{"formula": "triclinic C7H7CeN2O8", "sg": "P-1", "xc": "r2SCAN+rVV10", "spontaneous magnetization [T]": 0.046}
{"formula": "orthorhombic Sc4GaSnO", "sg": "Cmcm", "xc": "r2SCAN meta-GGA", "spontaneous magnetization [T]": 0.085, "P(E_F) [%]": 78}
{"formula": "hexagonal LaW9O28", "sg": "P6mm", "xc": "r2SCAN+U", "spontaneous magnetization [T]": 0.022, "P(E_F) [%]": 78}
{"formula": "hexagonal Ti5In", "sg": "P-62m", "xc": "r2SCAN meta-GGA", "spontaneous magnetization [T]": 0.006, "P(E_F) [%]": 9}